Calculated properties

Cd5(BO3)3Cl in Cm, No. 8 by r2SCAN -> bulk modulus B 109 GPa
SrAuF6 in P-1 by r2SCAN -> Au–F nearest-neighbor distance 1.94 Å, Sr–F nearest-neighbor distance 2.56 Å
cesium cerium selenide CsCe2Se5 in Cmcm, No. 63 by r2SCAN+rVV10 -> net spin moment 0.01 μB/atom
thallium tin vanadium bromide TlSnVBr6 in P312, No. 149, 119Sn Mössbauer spectrum by r2SCAN+rVV10 -> chemical isomer shift of tin relative to SnO2 or CaSnO3 3.39 mm/s, ΔEQ(Sn) -0.15 mm/s, Vzz at the Sn nucleus 1.75 ×10²¹ V/m², asymmetry parameter η of the Sn EFG tensor 0.00